Simulation summary

Ti₅Nb₅Si₆ (Amm2, #38) / DFT (r2SCAN) / mean interband ε2 from 800 to 2500 nm: 37
VFe₂Pt₆ (Fmmm, #69) / DFT (r2SCAN) / mean Bader charge (V): 1.33 e / mean Bader charge (Fe): 0.82 e / mean Bader charge (Pt): -0.50 e
BaCuSi2P3 (P21/m) / DFT (r2SCAN) / quadrupole coupling size (Cu): 48.7 MHz / highest NQR line (Cu): 24.4 MHz / field gradient Vzz (Si): -1.88 ×10²¹ V/m² / field gradient's asymmetry (Si): 0.36
MgMnCu₄Ga₂ (P4/mmm, #123) / DFT (r2SCAN) / electrons per atom (filled shells, Mn 3d): 5.6 / band centre from the Fermi level (filled shells, Mn 3d): -3.23 eV / electrons per atom (filled shells, Cu 3d): 9.7 / band centre from the Fermi level (filled shells, Cu 3d): -3.63 eV / electrons per atom (filled shells, Ga 4s): 1.4 / band centre from the Fermi level (filled shells, Ga 4s): -7.26 eV
CaNiIO₆ (P312, #149) / hybrid DFT (HSE06) / calculated band gap: 2.2 eV
Co₂Ni₂Ir (C2/m, #12) / DFT (r2SCAN) / site moments (Co): 2.06 μB / site moments (Ni): 0.82 μB / site moments (Ir): 0.82 μB
YRhGa (Pnma) / DFT (r2SCAN) / plasma frequency: 3.65 eV / rms Fermi velocity: 4.06 ×10⁵ m/s / resistivity times mean free path: 16.1 ×10⁻¹⁶ Ω m² / lowest plasma frequency: 1.91 eV / highest plasma frequency: 4.85 eV / resistivity times mean free path along best axis: 9.60 ×10⁻¹⁶ Ω m²
K₃Ca₂SnCl₉ (P3̄m1, #164) / r2SCAN+rVV10 / field gradient Vzz (Ca): 0.30 ×10²¹ V/m² / field gradient's asymmetry (Ca): 0.00 / quadrupole coupling size (Ca): 0.299 MHz / highest NQR line (Ca): 0.064 MHz / field gradient Vzz (Sn): -2.64 ×10²¹ V/m² / field gradient's asymmetry (Sn): 0.00
Rb₂WBr₂F₄ (I4/mmm, #139) / hybrid DFT (HSE06) / calculated band gap: 2.5 eV
Sc₂Se (P3̄m1, #164) / DFT (r2SCAN) / reflectance (450 nm): 34 % / reflectance (550 nm): 38 % / reflectance (633 nm): 40 % / reflectance (650 nm): 40 %
Mg3Rh3In (R-3m) / DFT (r2SCAN) / mean Bader charge (Mg): 1.55 e / mean Bader charge (Rh): -1.65 e / mean Bader charge (In): 0.30 e
manganese orthosilicate (Pnma, #62) / r2SCAN+U / hole mass (along b): 1.7 m_e / hole mass (along c): 4.1 m_e / hole mass (along a): 39 m_e